Calculated properties

Calculations on O_i in an m-HfO2(010) stack between TiN(001) electrodes with 7.5 O/nm² in excess (in the electrode's outer plane at interface 1, 9.4×10¹³ per cm²) with LAK (remark: one site in one model; the defect moves or rebonds away from this site; includes a wider rearrangement of the stack; not checked against measurements) yield a formation energy at the electrode's Fermi level (against O2 molecules) of -2.25 eV.

Calculations on the gas-phase reaction Te(nPr)2 → Te(nPr) + nPr with PBE0-D3(BJ) yield a bond dissociation enthalpy at 298 K of 211.8 kJ/mol and a reaction entropy at 298 K and 1 bar of 197 J/(mol K).

Calculations on interstitial O at the coincidence interface of Al3Sc(111) with two sheets of graphene (one solute atom per 0.87 nm², matched at 3:16 surface cells, rotated by 30°, graphene strained by 1.8% and 1.8%) with r2SCAN+rVV10 (remark: not checked against measurements; an idealized interface, with no sites tried inside the graphene) yield a free-surface segregation energy from an interstitial site in bulk Al3Sc (negative if bound) (solute on the Al3Sc fracture surface) of -1.64 eV.

With PBE0-D3(BJ)//ωB97X-D3(BJ), we obtain for the gas-phase ion-pair formation e⁻ + ZrF4(OMe2) → ZrF4⁻ + Me2O⁺ + e⁻ (remark: not checked against measurements) a thermochemical threshold energy at 0 K of 9.81 eV.

With transition-state theory on PBE0-D3(BJ), we obtain for the gas-phase reaction Zr(NEtMe)4 + H2S → Zr(NEtMe)3(SH) + HNEtMe (remark: not checked against measurements; the barrier from the reactants' complex may be much higher) a log10 of the rate per molecule in s⁻¹ under 100 Pa of the co-reactant (200 °C) of 2.2, a log10 of the rate per molecule in s⁻¹ under 100 Pa of the co-reactant (300 °C) of 2.1 and a log10 of the rate per molecule in s⁻¹ under 100 Pa of the co-reactant (400 °C) of 2.0.

With RPBE + dilute-defect thermodynamics with r2SCAN vibrations, we obtain for a vacancy on the silicon sublattice (VSi) in cubic osmium monosilicide [Pm-3m, #221] (remark: the same calculation in r2SCAN missed its lab check on diffusion in compounds; uses lower magnetic states in which it wasn't relaxed) a log10 of the equilibrium concentration per lattice site at 400 °C (stoichiometric crystal) of -7.1, a log10 of the equilibrium concentration per lattice site at 400 °C (0.2 at.% excess Os) of -2.4 and a log10 of the equilibrium concentration per lattice site at 400 °C (0.2 at.% excess Si) of -11.7.

With r2SCAN+rVV10, we obtain for wurtzite Ga0.75Sc0.25N with La on 2.08% of the cation sites (stress-free, one quasi-random Ga35Sc12LaN48 cell) a mean Born effective charge of Ga (perpendicular to c) of 2.70 e, a mean Born effective charge of Ga (along c) of 2.79 e, a mean Born effective charge of Sc (perpendicular to c) of 3.04 e, a mean Born effective charge of Sc (along c) of 3.31 e, a mean Born effective charge of La (perpendicular to c) of 3.84 e and a mean Born effective charge of La (along c) of 4.17 e.

Calculations on substitutional molybdenum (MoSi) in diamond cubic silicon [Fd-3m, #227] (charge 0, spin 1, about Td symmetry, nucleus: Si with 4 Si at 2.35 to 2.36 Å, 3.89 Å from the atom with the most spin, mean of 12 alike) with DD-PBE0 on HSE06 geometries yield a net spin on the atom (in its Voronoi cell) of 0.015 electrons.

With HSE06 on r2SCAN geometries, we obtain for an In atom (bonded to 5 O at 2.02 to 2.34 Å) in a-InGaO (In:Ga = 3:1) (defect-free, quenched sample 2) (remark: such values missed their lab check, which had only other elements; a learned potential made the glass) a quadrupole coupling C_Q of ¹¹⁵In of 381 MHz.

With r2SCAN, we obtain for amorphous Ta2O5 with one added In atom (charge +3, mean over cells' lowest sites) (remark: a learned potential made the glass) a Bader charge of In of 2.03 e and a net spin moment of 0 μB.

Calculations on wurtzite Al0.67Sc0.33N doped with 8.33% Ga on the cation sites ((0001) film at 0% biaxial strain, one quasi-random Al28Sc16Ga4N48 cell, single domain) with r2SCAN (remark: not checked against measurements) yield a piezoelectric constant e33 of 2.35 C/m², a piezoelectric constant e31 of -0.70 C/m², a piezoelectric constant e15 of -0.24 C/m² and a piezoelectric constant e31,f of a clamped film of -2.12 C/m².

With ωB97M-V without VV10//ωB97X-D3(BJ), we obtain for gaseous ZrCl3(OEt) (name: trichloro(ethoxo)zirconium) (remark: not checked against measurements) a mean static electronic polarizability of 16.8 Å³.

With r2SCAN + Boltzmann transport, we obtain for L12 TaIr3 [Pm-3m] (remark: this method missed its lab check) a phonon-limited resistivity at 295 K of 7.72 μΩ cm, a phonon-limited resistivity at 373 K of 10.0 μΩ cm and a phonon-limited resistivity at 673 K of 18.8 μΩ cm.

Calculations on gold replacing aluminum (AuAl) in corundum (aluminum oxide) (charge +2, no free-carrier scattering, 1e20 defects/cm³) with PBEsol (partly with r2SCAN force constants) + T-matrix and Boltzmann transport (remark: the same calculation in r2SCAN missed its lab check on dopants that give free carriers; the defect's scattering is probably a little low) yield a mean phonon-defect scattering rate from the force-constant change alone (2 THz) of 0.52 ns⁻¹, a mean phonon-defect scattering rate from the force-constant change alone (3 THz) of 2.8 ns⁻¹, a mean phonon-defect scattering rate from the force-constant change alone (4 THz) of 8.7 ns⁻¹, a mean phonon-defect scattering rate from the force-constant change alone (6 THz) of 48 ns⁻¹, a mean phonon-defect scattering rate from the force-constant change alone (8 THz) of 82 ns⁻¹ and a mean phonon-defect scattering rate from the force-constant change alone (12 THz) of 140 ns⁻¹.

With ωB97M-V/SMD//B3LYP-D4, we obtain for the aqueous reaction H2O + Y(OH)2(OYCl2(H2O))(H2O) → YCl2(OH)(H2O) + Y(OH)3(H2O) (undissociated molecules at 1 mol/L in pure water, no explicit solvent) (remark: checked against only a few measurements) a Gibbs energy of reaction at 25 °C of 39.2 kJ/mol and an electronic energy of reaction of 74.4 kJ/mol.

Calculations on the gas-phase ion-pair formation e⁻ + Rh(hfac)(CO)2 → Rh(hfac)(CO)⁻ + CO⁺ + e⁻ (hfac: hexafluoroacetylacetonato) with ωB97M-V//ωB97X-D3(BJ) (remark: not checked against measurements) yield a thermochemical threshold energy at 0 K of 13.99 eV.